Simulation summary

Calculations on hcp Y (P63/mmc) with DFT (PBE) yield a density of electronic states g(E) within roughly 0.2 eV on either side of the Fermi level of 1.939 states/eV per atom and an avg. Fermi velocity vF of 2.640 10⁵ m/s. With DFT (LDA), we obtain for SnTiO2 (R-3m) (remark: doubtful) a density of electronic states g(E) within roughly 0.2 eV on either side of the Fermi level of 0.496 states/eV per atom. Calculations on NiAg2Al3 (P4/mmm) with DFT (PBE) yield a density of electronic states g(E) within roughly 0.2 eV on either side of the Fermi level of 0.291 states/eV per atom. Calculations on PtCoB2 (P21/m) with PW91 yield a density of electronic states g(E) within roughly 0.2 eV on either side of the Fermi level of 0.510 states/eV per atom. With r2SCAN+D4, we obtain for Se (Pm-3m) a density of electronic states g(E) within roughly 0.2 eV on either side of the Fermi level of 0.462 states/eV per atom and an avg. Fermi velocity vF of 16.75 10⁵ m/s. With DFT (PBE), we obtain for Mg2Sn (Fm-3m) (at the lattice parameters of Mg2Pb) a density of electronic states g(E) within roughly 0.2 eV on either side of the Fermi level of 0.104 states/eV per atom. With rVV10, we obtain for SnReS4 (P-6m2) a density of electronic states g(E) within roughly 0.2 eV on either side of the Fermi level of 0.392 states/eV per atom. Calculations on InTaO2 (R-3m) (at 5 gigapascals) with DFT (PBE) yield a density of electronic states g(E) within roughly 0.2 eV on either side of the Fermi level of 0.365 states/eV per atom and an avg. Fermi velocity vF of 6.680 10⁵ m/s.